Compound	Space group	System	Method	Highest spin magnetic moment among all atomic sites [Bohr magnetons]
Ba2NiZn2F10	#12	-	DFT (r2SCAN)	1.740
VSSe	-	sheet, -1% biaxial strain in its plane	hybrid DFT (HSE06)	1.214